Q: What does r2SCAN meta-GGA give for LaGa6 intermetallic in Pm-3m, No. 221?
A: The lowest optical phonon at the zone centre (negative if imaginary) is -64.11 cm⁻¹.

Q: What does PET-OMAD-S (machine-learned potential) give for a sheet of MoS2 (on the lattice of MoSe2)?
A: The lowest optical phonon at the zone centre (negative if imaginary) is 253.9 cm⁻¹.

Q: What does PET-MAD-S 1.6 (machine-learned potential) give for the cesium potassium chloride CsKCl2 in Cmcm, No. 63?
A: The lowest optical phonon at the zone centre (negative if imaginary) is 29.86 cm⁻¹.

Task: estimate the r2SCAN meta-GGA result for CsCl-type HgLi (uniaxially strained by +1.5% along [110]).
Answer: lowest optical phonon at the zone centre (negative if imaginary) 256.9 cm⁻¹

Q: What does MACE-MPA-0 (machine-learned potential) give for the tungsten molybdenum chromium carbide W2MoCrC4 in Pmm2, No. 25?
A: The lowest optical phonon at the zone centre (negative if imaginary) is 137.5 cm⁻¹.

Task: estimate the GGA-PBEsol result for NbTaN2 in P-3m1.
Answer: lowest optical phonon at the zone centre (negative if imaginary) 179.6 cm⁻¹

Task: estimate the MACE-MPA-0 (machine-learned potential) result for cobalt blue (CoAl2O4) (remark: not the ground state).
Answer: lowest optical phonon at the zone centre (negative if imaginary) 170.1 cm⁻¹

Task: estimate the PET-MAD-S 1.6+D3(BJ) (machine-learned potential) result for In4TeSe2S in P3m1.
Answer: lowest optical phonon at the zone centre (negative if imaginary) 19.55 cm⁻¹

Q: What does GGA-PBEsol give for ClLi4P in R-3m, No. 166 (-4.5% biaxial (0001) strain at constant perpendicular cell length)?
A: The lowest optical phonon at the zone centre (negative if imaginary) is 92.61 cm⁻¹.

Task: estimate the PET-OMAD-S (machine-learned potential) result for CSi9 in I-4m2, No. 119.
Answer: lowest optical phonon at the zone centre (negative if imaginary) 100.7 cm⁻¹

Task: estimate the GGA-PBE result for magnesium telluride in P6_3mc, No. 186.
Answer: lowest optical phonon at the zone centre (negative if imaginary) 30.97 cm⁻¹

Q: What does PET-OMat-S (machine-learned potential) give for ScInYN3 in C2/m?
A: The lowest optical phonon at the zone centre (negative if imaginary) is 88.24 cm⁻¹.

Task: estimate the GGA-PBEsol result for GeHf2O8Sn in Cmmm, No. 65 (+1% biaxial (001) strain at constant perpendicular cell length).
Answer: lowest optical phonon at the zone centre (negative if imaginary) 87.39 cm⁻¹, mean electronic relative permittivity 4.650 and long-wavelength refractive index (mean over directions) 2.156

Task: estimate the RPBE result for tungsten digermanide in I4/mmm, No. 139 (pressure: 4.5 GPa).
Answer: lowest optical phonon at the zone centre (negative if imaginary) 170.1 cm⁻¹

Task: estimate the DFT-LDA result for cubic BaZrO3 in Pm-3m (at 4 GPa).
Answer: lowest optical phonon at the zone centre (negative if imaginary) 114.8 cm⁻¹

Task: estimate the SevenNet-l3i5 (machine-learned potential) result for CoAg2NiAl4 intermetallic in I4mm, No. 107.
Answer: lowest optical phonon at the zone centre (negative if imaginary) 42.06 cm⁻¹

Task: estimate the SevenNet-l3i5 (machine-learned potential) result for NdRh3C in Pm-3m.
Answer: lowest optical phonon at the zone centre (negative if imaginary) 74.56 cm⁻¹

Task: estimate the MACE-MPA-0 (machine-learned potential) result for the molybdenum antimonide MoSb in P-6m2, No. 187.
Answer: lowest optical phonon at the zone centre (negative if imaginary) 208.4 cm⁻¹

Task: estimate the GGA-PBEsol result for hexagonal cadmium sulphide (+1.2% (11-20) biaxial strain).
Answer: lowest optical phonon at the zone centre (negative if imaginary) 43.08 cm⁻¹

Task: estimate the MACE-MPA-0 (machine-learned potential) result for the barium tin titanium oxide Ba3SnTi2O9 in P4/mmm, No. 123.
Answer: lowest optical phonon at the zone centre (negative if imaginary) -259.5 cm⁻¹

Task: estimate the PET-OMat-S (machine-learned potential) result for Ge2Ir3Mo3Si in P-6, No. 174.
Answer: lowest optical phonon at the zone centre (negative if imaginary) 55.70 cm⁻¹

Task: estimate the PET-MAD-S 1.6 (machine-learned potential) result for HfPbS2Sb2 in P4mm, No. 99.
Answer: lowest optical phonon at the zone centre (negative if imaginary) -74.10 cm⁻¹

Q: What does GGA-PBEsol give for PbSb2O6-type calcium metaantimonate?
A: The lowest optical phonon at the zone centre (negative if imaginary) is 136.6 cm⁻¹, the mean electronic relative permittivity is 3.610, the long-wavelength refractive index (mean over directions) is 1.900 and the birefringence (extraordinary less ordinary index) is -0.189.

Q: What does GGA-PBEsol give for AlBaHSi in P3m1, No. 156 (+3% (10-10) biaxial strain)?
A: The lowest optical phonon at the zone centre (negative if imaginary) is 131.7 cm⁻¹.